DFT results

According to r²SCAN+rVV10, one tantalum atom on an unsupported, defect-free monolayer of 1H-MoTe2 (remark: not checked against measurements; the top is a crossing of two electronic states; a trap on the path costs more to leave; assumes that the spin changes freely) has a barrier to cross the sheet from its landing position of 0.41 eV.
At the RPBE on r²SCAN+rVV10 geometries level, a single Bi adatom on freestanding monolayer graphene with a divacancy edged by 4 alternating N and O dopants (remark: not checked against measurements; the highest hop lies on one face, not in the crossing) shows a barrier to cross the sheet from its landing position of 1.39 eV.